Simulation summary

compound & system & method & remark & shortest W-W bond distance [Å] & maximum W–W bond length [Å] & d(W–C_ads) [Å] & d(W–Al_ads) [Å] \\
\hline
bare W(110) slab & surface W atom (bonded to 10 W, and to C and Al of the adsorbate; 0.1 Å above the adsorbate-free surface's top heavy atom) beside the adsorbed product of the step AlMe* → Al* + Me* (earlier: AlMe3 monomer dissociates at its bond to Me, then the fragment gives Me to the face), adsorption density 0.88 nm⁻² & r2SCAN+rVV10 & the product may have lower forms & 2.72 & 3.21 & 2.50 & 2.99 \\